First-principles data

CoFe₃ (space group C2/m) by MEAM (force field) (remark: doubtful) => K0 188 GPa
Ta₅WN₃ (space group Cm) by MACE-MPA-0 (machine-learned potential) => K0 298 GPa
CdZnAsBr (space group R3m) by PET-MAD-S 1.6+D3(BJ) (machine-learned potential) => K0 36 GPa
ordered HgS₀.₂Se₀.₄Te₀.₄ (space group R3m) by PET-OMAD-S (machine-learned potential) => K0 45 GPa
ordered CsSnCl₂.₅Br₀.₅ (space group Cmmm) by PET-OMAD-S (machine-learned potential) => K0 24 GPa
Ti3NbC4 (space group R-3m) by MACE-MPA-0 (machine-learned potential) => K0 281 GPa
HgBe₃S₂Se₂ (space group Pmm2) by PET-MAD-S 1.6+D3(BJ) (machine-learned potential) => K0 78 GPa
MnCoPt₆ (space group Pmm2) by MACE-MPA-0 (machine-learned potential) => K0 211 GPa
Mg₂CdPb (space group Pmm2) by MACE-MPA-0 (machine-learned potential) => K0 36 GPa
PtPdAu2 (space group P2/m) by EAM (force field) => K0 191 GPa
LuGaO₃ (space group R3c) by DFT-PBE => K0 139 GPa
Ta2Ir (space group I4/mcm) by DFT-PBE => K0 243 GPa